When intermetallic MgMoIr2 (space group P4/mmm, no. 123) is calculated with r2SCAN, the enthalpy of formation is -0.37 eV atom⁻¹.

When intermetallic Mg2MnPt3 (space group Cmmm, no. 65) is calculated with r2SCAN, the enthalpy of formation is -0.84 eV atom⁻¹.

When Ta4Ir2N (space group Fd-3m) is calculated with r2SCAN, the enthalpy of formation is -0.79 eV atom⁻¹.

When the protactinium plutonium oxide PaPu6O12 (space group R-3, no. 148) is calculated with r2SCAN, the enthalpy of formation is -3.61 eV atom⁻¹.

We ran r2SCAN on intermetallic V4Cr5 (space group I4/mmm, no. 139) and found that its enthalpy of formation is 0.06 eV atom⁻¹.

We ran r2SCAN+U on HgNiGe2O6 (space group C2/c, no. 15) and found that its enthalpy of formation is -1.48 eV atom⁻¹.

When the lithium iron iodide LiFeI4 (space group P-42c, no. 112) is calculated with r2SCAN+U+rVV10, the enthalpy of formation is -0.61 eV atom⁻¹.

We ran r2SCAN on the zirconium titanium platinum antimonide ZrTi2Pt4Sb4 (space group I-42m, no. 121) and found that its enthalpy of formation is -0.91 eV atom⁻¹.

We ran r2SCAN+rVV10 on Cs3GeSe3 (space group C2/m, no. 12) and found that its enthalpy of formation is -1.21 eV atom⁻¹.

When the hafnium aluminum carbide Hf4AlC3 (space group P6_3/mmc, no. 194) is calculated with r2SCAN, the enthalpy of formation is -0.95 eV atom⁻¹.

We ran r2SCAN on the potassium sodium ruthenium oxide KNa3RuO5 (space group C2/m, no. 12) and found that its enthalpy of formation is -1.54 eV atom⁻¹.

We ran r2SCAN on Pd4CuSb (space group Cmmm) and found that its enthalpy of formation is -0.29 eV atom⁻¹.

We ran r2SCAN+rVV10 on CsHgAsCl6 (space group P312, no. 149) and found that its enthalpy of formation is -1.15 eV atom⁻¹.

When intermetallic Zr2Sn (space group P6_3/mmc, no. 194) is calculated with r2SCAN, the enthalpy of formation is -0.53 eV atom⁻¹.

When intermetallic Ni3Pd2Ga8 (space group Cmmm, no. 65) is calculated with r2SCAN, the enthalpy of formation is -0.39 eV atom⁻¹.

We ran r2SCAN on PdAs2 (space group Pnnm) and found that its enthalpy of formation is -0.32 eV atom⁻¹.

When intermetallic SrAuAl (space group P-6m2, no. 187) is calculated with r2SCAN, the enthalpy of formation is -0.63 eV atom⁻¹.

We ran r2SCAN on ordered K0.5Na0.5YF4 (space group Pmmm, no. 47) and found that its enthalpy of formation is -3.98 eV atom⁻¹.

We ran r2SCAN on intermetallic CaLa2Ni6Pt3 (space group R-3m, no. 166) and found that its enthalpy of formation is -0.49 eV atom⁻¹.

We ran r2SCAN on intermetallic NbPd12Cu3 (space group P4/mmm, no. 123) and found that its enthalpy of formation is -0.17 eV atom⁻¹.

When intermetallic ScMn2Sn2 (space group I4/mmm, no. 139) is calculated with r2SCAN, the enthalpy of formation is -0.15 eV atom⁻¹.

We ran r2SCAN on the niobium vanadium boride Nb2VB4 (space group Immm, no. 71) and found that its enthalpy of formation is -0.78 eV atom⁻¹.

We ran r2SCAN on SrEuSi2N4 (space group I-4, no. 82) and found that its enthalpy of formation is -1.33 eV atom⁻¹.

We ran r2SCAN on intermetallic ScHfPt (space group Pnma, no. 62) and found that its enthalpy of formation is -1.00 eV atom⁻¹.

We ran r2SCAN on the yttrium nickel rhodium silicide Y2Ni3RhSi4 (space group P-4m2, no. 115) and found that its enthalpy of formation is -0.94 eV atom⁻¹.

When C20H20CoN6O10 (space group P-1, no. 2) is calculated with r2SCAN+rVV10, the enthalpy of formation is -0.31 eV atom⁻¹.

When MgTiPd2Cu2Al2 (space group P-4m2) is calculated with r2SCAN, the enthalpy of formation is -0.53 eV atom⁻¹.

We ran r2SCAN on the titanium tungsten nitride TiW3N4 (space group Pm-3m, no. 221) and found that its enthalpy of formation is -0.31 eV atom⁻¹.

We ran r2SCAN on intermetallic Ni14CuAl (space group Amm2, no. 38) and found that its enthalpy of formation is -0.06 eV atom⁻¹.

We ran r2SCAN on VFe5Al4 (space group P4/mmm) and found that its enthalpy of formation is -0.19 eV atom⁻¹.

We ran r2SCAN on Na2Mo3Te3O16 (space group C2, no. 5) and found that its enthalpy of formation is -1.75 eV atom⁻¹.

We ran r2SCAN+rVV10 on antimony thiophosphate (space group P-1, no. 2) and found that its enthalpy of formation is -0.32 eV atom⁻¹.